First-principles data

At the DFT (PBEsol) level, Li5NI2 (Immm) shows a ΔHf of -0.9 eV/atom.
According to GW (G0W0 from r2SCAN), Zr4Se2TeS5 (Cm) has a theoretical band-gap energy of 1.1 eV.
According to hybrid DFT (HSE06), Ba5SnS6 (C2/m) (-3% biaxial strain in the (100) plane) has an a of 7.906 Å, a cell length b of 13.01 Å, a unit-cell parameter c of 7.501 Å, a ρ of 4.530 g/cm³, an average distance from each atom to its closest neighbor of 3.070 Å and a d_min(Ba–first shell) of 3.111 Å.
At the DFT (PBEsol) level, MnRhAs (P-62m) (spins parallel) shows a net magnetic moment μ of 1.1 Bohr magnetons per atom.
According to PET-OMat-S (machine-learned potential), In4Al3P6As (R3m) has an elastic stiffness coefficient c44 of 31.14 GPa, a Hill-averaged Poisson ratio of 0.270, a Vickers hardness (empirical model) of 5.373 GPa, a longitudinal wave velocity of the polycrystalline aggregate of 5.374 km s⁻¹, a speed of sound (shear waves, polycrystal) of 3.019 km s⁻¹ and a Debye temperature derived from elastic moduli of 345.1 K.
According to evGW0@PBEsol, gittinsite (ZrCaSi₂O₇) has a theoretical band-gap energy of 7.7 eV.
At the DFT (r2SCAN) level, orthorhombic Au₄Pd (Immm) shows an electronic DOS in a window of about ±0.2 eV centered on the Fermi energy of 0.321 states/eV per atom.
According to DFT (PBEsol), LaCrC2 (Amm2) has a theoretical band-gap energy of 0.0 eV.
At the DFT (PBEsol) level, orthorhombic ZrHf₂GeO₈ (Cmmm) shows a ΔHf of -3.1 eV/atom.
According to r2SCAN+D3(BJ), rhombohedral Sn₂TiSe₆ (R-3) (same cell size and shape as TiSn₂S₆) has an average distance from each atom to its closest neighbor of 2.570 Å and an average nearest-neighbor distance at the 3-coordinate Se site of 2.616 Å.
According to DFT (r2SCAN), tetragonal HgFe₈ (I4/mmm) has an electronic DOS in a window of about ±0.2 eV centered on the Fermi energy of 0.715 states/eV per atom, a degree of spin polarisation around EF of -56.52 % and a largest local magnetic moment (spin contribution) of 2.833 μB.
At the hybrid DFT (HSE06) level, monoclinic Ti₂ZrPbO₇ (P2₁/m) shows a V/N of 13 A^3/atom.
According to DFT (r2SCAN), MgHg2Zn3Te6 (Pmm2) (at 2 GPa) has a V/N of 30 A^3/atom.
According to DFT (PBEsol), rhombohedral In₇Te₁₀ (R32) has an electron effective mass of 0.12 m₀.
At the hybrid DFT (HSE06) level, tetragonal Ti₃Ca₄O₁₀ (I4/mmm) (pressurized to 10 GPa) shows a theoretical band-gap energy of 3.5 eV.
According to N12, Pt3AgAu (P1) (remark: doubtful: it includes the strain energy of another functional's geometry) has a ΔHf of 0.0 eV/atom.